First-principles data

r2SCAN meta-GGA gives ScPtAl4 in Cmcm an avg. Bader charge (Sc) of 1.50 e, an avg. Bader charge (Pt) of -4.35 e and an avg. Bader charge (Al) of 0.71 e. r2SCAN+rVV10 gives TcNaBr5 in C2/c, no. 15 an avg. Bader charge (Na) of 0.89 e, an avg. Bader charge (Tc) of 1.40 e and an avg. Bader charge (Br) of -0.46 e. r2SCAN+rVV10 gives C6H8K2O8 in P21/c, no. 14 an avg. Bader charge (K) of 0.89 e, an avg. Bader charge (H) of 0.34 e, an avg. Bader charge (C) of 0.93 e and an avg. Bader charge (O) of -1.26 e. r2SCAN+rVV10 predicts that Y2BaSe4 in Pnma, no. 62 has an avg. Bader charge (Ba) of 1.45 e, an avg. Bader charge (Y) of 1.98 e and an avg. Bader charge (Se) of -1.35 e. r2SCAN meta-GGA predicts that ZnCu8Ca3 in R3m, no. 160 has an avg. Bader charge (Ca) of 1.30 e, an avg. Bader charge (Cu) of -0.47 e and an avg. Bader charge (Zn) of -0.10 e. r2SCAN meta-GGA gives Sc3Pd4Ge2Si2 in Immm an avg. Bader charge (Sc) of 1.61 e, an avg. Bader charge (Pd) of -0.85 e, an avg. Bader charge (Ge) of -0.96 e and an avg. Bader charge (Si) of 0.24 e. r2SCAN meta-GGA gives MgSi2B12 in Pnma, no. 62 an avg. Bader charge (Mg) of 1.69 e, an avg. Bader charge (Si) of 1.99 e and an avg. Bader charge (B) of -0.47 e. r2SCAN+rVV10 predicts that HoTlTe2 in R-3m, no. 166 has an avg. Bader charge (Tl) of 0.50 e, an avg. Bader charge (Ho) of 1.77 e and an avg. Bader charge (Te) of -1.14 e. r2SCAN+rVV10 predicts that YAgTe2 in P3m1 has an avg. Bader charge (Ag) of 0.18 e, an avg. Bader charge (Y) of 1.86 e and an avg. Bader charge (Te) of -1.02 e. r2SCAN meta-GGA predicts that Pt5Ni4 in I4/mmm, no. 139 has an avg. Bader charge (Ni) of 0.36 e and an avg. Bader charge (Pt) of -0.29 e. r2SCAN meta-GGA gives Ta3Te4 in C2/m, no. 12 an avg. Bader charge (Ta) of 1.05 e and an avg. Bader charge (Te) of -0.79 e. r2SCAN+rVV10 gives GaIrCaBa in R3m, no. 160 an avg. Bader charge (Ba) of 0.96 e, an avg. Bader charge (Ca) of 0.98 e, an avg. Bader charge (Ir) of -1.88 e and an avg. Bader charge (Ga) of -0.06 e. r2SCAN meta-GGA predicts that CuPt4La2P3 in P-4m2, no. 115 has an avg. Bader charge (La) of 1.66 e, an avg. Bader charge (Pt) of -0.69 e, an avg. Bader charge (Cu) of 0.15 e and an avg. Bader charge (P) of -0.24 e. r2SCAN meta-GGA predicts that Ba3Sr7In4 in C2/m has an avg. Bader charge (Ba) of 1.01 e, an avg. Bader charge (Sr) of 1.09 e and an avg. Bader charge (In) of -2.57 e. r2SCAN meta-GGA gives MgCaF4 in C2/c, no. 15 an avg. Bader charge (Ca) of 1.69 e, an avg. Bader charge (Mg) of 1.80 e and an avg. Bader charge (F) of -0.87 e. r2SCAN+rVV10 gives TlSb3S5 in P21/c an avg. Bader charge (Tl) of 0.65 e, an avg. Bader charge (Sb) of 1.24 e and an avg. Bader charge (S) of -0.87 e.